Computed values

| crystal | theory | remark | adsorption energy at the step's foot, from the free atom (negative if bound) [eV] |
|---|---|---|---|
| Ir monomer at a close-packed step on Cu(100) | RPBE | the same calculation in r2SCAN+rVV10 missed its lab check on metal adatoms; the adatom is metastable, as it's lower once it enters or rearranges the surface | -4.814 |